First-principles data

α-quartz silica, C replacing Si neighboring a vacancy on the O sublattice, net spin moment: 0 μB for charge +2, 1 μB for charge +1, metastable defect configuration for charge +2 by DD-r2SCAN (remark: one charge is never the lowest (negative U); one vibration describes it poorly; such values missed their lab check) → Huang–Rhys factor in charge state +2, starting from the geometry of charge state +1 62, effective mode energy in charge state +2, one-dimensional +2/+1 configuration coordinate 36 meV, Huang–Rhys factor in charge state +1, starting from the geometry of charge state +2 57, effective mode energy in charge state +1, one-dimensional +2/+1 configuration coordinate 49 meV, photoluminescence linewidth at 0 K for recombination of a valence-band hole with the defect in charge state +1 0.78 eV